Computed values

We ran rSCAN on IrSi2 (Fm-3m) (+2.4% uniaxial strain along [001]) and found that its electronic DOS in a window of about ±0.2 eV centered on the Fermi energy is 0.320 states/eV per atom and its mean Fermi speed is 8.474 10⁵ m/s. We ran LDA on TaNiSi4 (F222) and found that its electronic DOS in a window of about ±0.2 eV centered on the Fermi energy is 0.666 states/eV per atom. When LuNiFeO<sub>4</sub> (#160) (biaxially strained by -3% in the (0001) plane) is calculated with GGA-PBE, the strain perpendicular to the (0001) plane is 2.941 %. When RbKBrI (#123) is calculated with PET-OMAD-S (machine-learned potential), the average volume per atom is 41.9 Å3/atom.